Simulation summary

| formula | method | shortest distance across the interface [Å] | interface dipole Δ [eV] |
|---|---|---|---|
| I4/mmm Gd$_2$BiO$_2$(001)/Pnma Sb$_2$Se$_3$(100) interface | r2SCAN+rVV10 | 2.83 | -1.38 |